DFT results

compound, system, functional, remark, result
"hydroxylated α-Al2O3(1-102), with 4.1 terminal OH and 4.1 bridging OH per nm²", "surface Al atom (bonded to 5 O, and to Cl of the adsorbate; 1.7 Å below the adsorbate-free surface's top heavy atom; one of 2 alike) beside the adsorbed product of the step O-H* + HfCl4 → O-HfCl3* + HCl, coverage 0.82 per nm²", r2SCAN ΔSCF on r2SCAN+rVV10 geometries, "its lab check passed, but had no case like this; the product may have lower forms", XPS chemical shift of Al 2p3/2 from the substrate component 0.15 eV; Al 2p3/2 initial-state shift vs. the substrate line 0.14 eV; relaxation contribution to the Al 2p3/2 chemical shift with respect to the substrate peak 0.01 eV
bare (110) face of NiAl, "surface Al atom (bonded to 6 Ni and 3 Al, and to F and S of the adsorbate; 0.1 Å above the adsorbate-free surface's top heavy atom) beside reacted SF4 (split into S (on Al and Ni), 2 × F (on Al and Ni) and 2 × F (on Al)), θ = 1.08 nm⁻²", r2SCAN ΔSCF on r2SCAN+rVV10 geometries, "its lab check passed, but had no case like this; other products may be lower", XPS chemical shift of Al 2p3/2 from the substrate component 0.89 eV; Al 2p3/2 initial-state shift vs. the substrate line 0.67 eV; relaxation contribution to the Al 2p3/2 chemical shift with respect to the substrate peak 0.22 eV
bare (10-10) face of AlN, "surface Al atom (bonded to 3 N, and to Cl of the adsorbate; level with the adsorbate-free surface's top heavy atom; Al-N 1.79 to 1.90 Å, Al-adsorbate Cl 2.32 Å; one of 2 alike) beside intact adsorbed TiCl4, θ = 1.08 nm⁻²", r2SCAN ΔSCF on r2SCAN+rVV10 geometries, "its lab check passed, but had no case like this; partly dissociated, with a bond stretched by over 18%", XPS chemical shift of Al 2p3/2 from the substrate component 0.47 eV; Al 2p3/2 initial-state shift vs. the substrate line 0.36 eV; relaxation contribution to the Al 2p3/2 chemical shift with respect to the substrate peak 0.11 eV
bare (110) face of RuAl, "surface Al atom (bonded to 6 Ru and 3 Al, and to In of the adsorbate; 0.2 Å below the adsorbate-free surface's top heavy atom) beside intact adsorbed InMe3, θ = 1.00 nm⁻²", RPBE ΔSCF on r2SCAN+rVV10 geometries, "its lab check passed, but had no case like this; at best metastable, as a reacted form is lower", XPS chemical shift of Al 2p3/2 from the substrate component -0.05 eV
bare (110)-oriented molybdenum surface, "Al atom (bonded to O and 2 C, and to 2 Mo of the surface) of intact adsorbed AlMe2(OiPr), θ = 0.89 nm⁻²", RPBE ΔSCF on r2SCAN+rVV10 geometries, "not checked against measurements; at best metastable, as a reacted form is lower", "core-level Al 2p3/2 binding-energy shift (relative to Al bonded to O and 2 C in gaseous AlMe2(OiPr), after adding the adsorbate-free surface's work function) -2.13 eV"
amorphous SiO2 with a surface OH density of 4.1 nm⁻², "Al atom (in CH3Al; bonded to C, and to 2 O of the surface) of the adsorbed product of the step O-H* + O-AlMe2* → (O)2AlMe* + CH4 (earlier: AlMe3 monomer binds at O-H and loses Me as CH4), θ = 0.69 nm⁻²", PBEsol ΔSCF on r2SCAN+rVV10 geometries, "not checked against measurements; one small patch, and a learned potential made the glass; the surface is metastable, as it has a lower form; the product may have lower forms", Al 2p3/2 chemical shift referenced to Al bonded to 3 C in trimethylaluminum (TMA) vapor 1.32 eV